Simulation summary

[PBEsol ΔSCF on r²SCAN geometries] amorphous Al2O3 layer between (001)-oriented TaN electrodes with an additional 4.8 oxygen atoms per square nanometre, added Ta atom (bonded to 6 O at 1.86 to 2.35 Å and 1 N at 2.17 Å; 2.4 Å into the amorphous Al2O3 from the electrode's outer plane) at Ta on Al's site (2.4 Å into the amorphous Al2O3 from the electrode's outer plane) in a stack (remark: atoms' shifts narrowly missed their lab check; one small model of the interface; the stack has a lower, rebuilt form; a final state screened by an electron from the metal, up to 1 eV under the poorly screened one): difference of the Ta 4f binding energy from that of gaseous TaF5 (the solid's counted from the Fermi level, and the gas's from the vacuum level) = -9.60 eV, core-level Ta 4f binding-energy shift (relative to the mean line inside the electrode without the defect) = 1.68 eV, initial-state part of the Ta 4f shift (relative to the mean line inside the electrode without the defect) = 1.41 eV, final-state (screening) part of the Ta 4f shift (relative to the mean line inside the electrode without the defect) = 0.27 eV